Calculated properties

* YSc2B2N5 (Immm): PBEsol mean atomic volume 10.3 Å^3/atom
* MgPb5Se3Te3 (P3m1): PBEsol (remark: without LO-TO splitting) highest phonon wavenumber at q = 0 (without LO–TO splitting) 269 cm-1
* wurtzite BeO (P63mc), +1% biaxial strain in the (0001) plane, other dimensions held: GW (G0W0 from PBEsol) computed band gap 10.10 eV [expt.: unstrained BeO (wurtzite, P63mc): band gap = 10.59 eV]
* Li2InMg (Fm-3m), at 2 GPa: PBEsol mean atomic volume 17.2 Å^3/atom
* Hg2Zn2STe3 (Pm): Stillinger-Weber (force field) modulus of rigidity (Hill average) 17.26 GPa, VRH-averaged elastic modulus E 46.99 GPa, Poisson's ratio from the Hill-averaged bulk and shear moduli 0.361, vL (polycrystal) 3.382 km/s, vt (polycrystal) 1.575 km/s, elastic Debye temperature θD 173.4 K
* In2Al4PAs5 (P3m1), +5.4% shear strain between [1-100] and [11-20]: PBEsol mean nearest-neighbour distance 2.637 angstrom, shortest Al–neighbor distance in the first coordination shell 2.546 angstrom, first-shell Al bond distance (max.) 3.240 angstrom
* Al8P3As5 (Pm): PET-OMat-S (machine-learned potential) K0 72 GPa
* PbSrHfSnO6 (Pmmm): PBE enthalpy of formation -2.32 eV atom⁻¹
* InGaAlN3 (P6_3mc): PET-OMat-S (machine-learned potential) mean atomic volume 12.8 Å^3/atom
* ScAlN2 (P4/mmm), +1.5% biaxial strain in the (100) plane: r2SCAN computed minimum direct band gap 1.111 eV
* PdSn4 (Ccce), -0.5% uniaxial strain along [001]: SevenNet-l3i5 (machine-learned potential) E_strain 0.065 meV/atom, uniaxial stress (+ tensile, − compressive) -0.174 GPa
* Sr2ZrTiO6 (Amm2): LDA (remark: doubtful) average electron effective mass 2.19 m_0